Calculated properties

An O atom (bonded to 2 In and 1 Ga; 3.63 Å from the defect) at an O vacancy (charge 0; the missing O was bonded to 1 In and 2 Ga; nearest metals Ga at 1.3 Å, Ga at 1.8 Å, In at 2.4 Å, Ga at 3.3 Å and Ga at 3.6 Å) in In-Ga-O in the amorphous phase (In:Ga at. ratio 1:5) was studied in HSE06 on r2SCAN geometries (remark: such values missed their lab check; a learned potential made the glass), where its quadrupole coupling C_Q of ¹⁷O equals 6.68 MHz.
An O atom (bonded to 2 In and 1 Ga; to 3 In and 1 Ga without the defect; 3.95 Å from the defect) at an O vacancy with one H 2.6 Å away (charge -1; as H on metal; the missing O was bonded to 2 In and 1 Ga; the metals nearest to the vacant site are In at 1.4 Å, In at 1.9 Å, Ga at 2.2 Å, In at 3.4 Å and In at 3.4 Å) in amorphous In-Ga oxide (In:Ga = 2:1) was studied in LAK on r2SCAN geometries (remark: such values missed their lab check; a learned potential made the glass; metals trap two of the electrons, and in HSE06 such forms are almost never as stable as charge +1; the sign means little, as η is near 1), where its quadrupole coupling C_Q of ¹⁷O equals -2.37 MHz.
An O atom (bonded to 3 Ga; 3.73 Å from the defect) at an O vacancy holding one H (charge +1; as H on metal; the missing O was bonded to 2 Ga and 1 Zn; nearest metals Zn at 1.7 Å, Ga at 1.8 Å, Ga at 3.1 Å, Ga at 3.3 Å and Ga at 3.3 Å) in amorphous Ga-Zn oxide (Ga:Zn = 2:1) was studied in HSE06 on r2SCAN geometries (remark: such values missed their lab check; a learned potential made the glass), where its quadrupole coupling C_Q of ¹⁷O equals 4.17 MHz.
An O atom (neighbours Ga at 1.85 Å (which has 4 O), Ga at 1.91 Å (4 O), Zn at 2.11 Å (4 O); 1.55 Å from the defect) at an O vacancy (charge +2; the missing O was bonded to 2 Ga and 2 Zn; nearest metals Ga at 1.8 Å, Ga at 2.0 Å, Zn at 2.1 Å, Zn at 2.6 Å and Zn at 3.4 Å) in Ga-Zn-O in the amorphous phase (Ga:Zn at. ratio 1:1) was studied in LAK on r2SCAN geometries (remark: such values missed their lab check; a learned potential made the glass), where its quadrupole coupling C_Q of ¹⁷O equals 4.63 MHz and its field-gradient asymmetry η equals 0.38.
An O atom (bonded to 3 Ga and 1 Zn; 3.99 Å from the defect) at an O vacancy holding two H (charge +2; as one H on metal and a hydroxyl; the missing O was bonded to 2 Ga and 1 Zn; nearest metals Ga at 1.8 Å, Ga at 2.1 Å, Zn at 2.5 Å, Ga at 2.9 Å and Ga at 3.1 Å) in Ga-Zn-O in the amorphous phase (Ga:Zn at. ratio 5:1) was studied in r2SCAN (remark: such values missed their lab check; a learned potential made the glass), where its quadrupole coupling C_Q of ¹⁷O equals -2.53 MHz and its field-gradient asymmetry η equals 0.81.
An O atom (bonded to 2 In, 1 Ga and 1 Zn; 3.23 Å from the defect) at an O vacancy (charge 0; the missing O was bonded to 3 In and 1 Zn; nearest metals Zn at 1.9 Å, In at 1.9 Å, In at 2.1 Å, In at 2.3 Å and Ga at 3.3 Å) in amorphous 2:1:3 indium-gallium-zinc oxide was studied in LAK on r2SCAN geometries (remark: such values missed their lab check; a learned potential made the glass), where its quadrupole coupling C_Q of ¹⁷O equals -2.22 MHz.
Within LAK on r2SCAN geometries, an O atom (bonded to 1 Ga and 3 Zn; 2.71 Å from the defect) at an O vacancy holding one H (charge +1; as H on metal; the missing O was bonded to 1 In, 1 Ga and 2 Zn; nearest metals In at 2.0 Å, Zn at 2.1 Å, Zn at 2.3 Å, Ga at 2.5 Å and In at 3.6 Å) in amorphous 3:2:1 indium-gallium-zinc oxide (remark: such values missed their lab check; a learned potential made the glass; includes a lasting rearrangement of the glass) is found to have a quadrupole coupling C_Q of ¹⁷O of -2.32 MHz.
Within HSE06 on r2SCAN geometries, an O atom (bonded to 1 In and 2 Ga at 1.84 to 2.17 Å) in amorphous 1:4:1 indium-gallium-zinc oxide (non-defective cell, melt-quench realization 8) (remark: such values missed their lab check; a learned potential made the glass) is found to have a quadrupole coupling C_Q of ¹⁷O of 3.99 MHz.